compound & system & method & remark & result \\
\hline
capture of a free electron by vapor-phase Ru(CO)3(PF3) with dissociation to Ru(CO)2(PF3)⁻ + CO & - & r2SCAN-D4//ωB97X-D3(BJ) & not checked against measurements & reaction threshold energy from thermochemistry at 0 K -0.26 eV \\
a free-standing (110) film of 12 cation layers cut from tetragonal (P42/nmc) Hf0.5Zr0.5O2 & indexed on a 3.6 × 3.6 × 5.2 Å cell, Hf and Zr in alternate planes, bare & r2SCAN+rVV10 & not checked against measurements; it may have no barrier to the lower form; only metastable & specific surface energy (mean of both faces) 1.99 J/m²; ΔE vs. bulk monoclinic (P21/c) 366.0 meV per cation; relative energy (vs. this slab's lowest-energy structure found) 53 meV per cation; magnitude of the vacuum potential step across the slab 0.20 eV \\